Simulation summary

* Ba2Ir3O9 (space group No. 190): r2SCAN (remark: the magnetic order is undecided) magnetic moment per atom 0.07 μ_B/atom
* β-MgMoO4 (space group C2/m): r²SCAN+rVV10 magnetic moment per atom 0.00 μ_B/atom
* BaLaF5 (space group No. 194): r²SCAN+U magnetic moment per atom 0.00 μ_B/atom
* CaHfTeO6 (space group No. 33): r2SCAN magnetic moment per atom 0.00 μ_B/atom
* Cu3Ga2IrO6 (space group No. 12): r2SCAN magnetic moment per atom 0.00 μ_B/atom
* LiMg7B16 (space group No. 191): r2SCAN magnetic moment per atom 0.00 μ_B/atom
* CeNiGa (space group No. 62): r2SCAN (remark: the magnetic order is undecided) magnetic moment per atom 0.00 μ_B/atom
* NaInSn3Se2S6 (space group P-3m1): r²SCAN+rVV10 magnetic moment per atom 0.00 μ_B/atom